DFT results

| compound | case | theory | work function [eV] |
|---|---|---|---|
| RuPtP | (110) film, about 8 Å thick, with Au for the outermost Pt | LDA | 5.10 |